Compound	Symmetry	Method	Result
monoclinic PdV$_2$O$_6$	C2/c	r²SCAN	mean phonon frequency (Pd) 187 cm-1; mean phonon frequency (V) 401 cm-1; mean phonon frequency (O) 432 cm-1
GdFeO3	Pnma	r2SCAN+U	mean phonon frequency (Gd) 129 cm-1; mean phonon frequency (Fe) 257 cm-1; mean phonon frequency (O) 406 cm-1
tetragonal Ba$_2$Ca$_2$BiSbO	I4mm	r2SCAN+rVV10	mean phonon frequency (Ba) 84 cm-1; mean phonon frequency (Ca) 175 cm-1; mean phonon frequency (Bi) 74 cm-1; mean phonon frequency (Sb) 98 cm-1; mean phonon frequency (O) 257 cm-1
orthorhombic Rb$_2$LiPO$_4$	Cmc2$_1$	r²SCAN	mean phonon frequency (Rb) 86 cm-1; mean phonon frequency (Li) 454 cm-1; mean phonon frequency (P) 629 cm-1; mean phonon frequency (O) 466 cm-1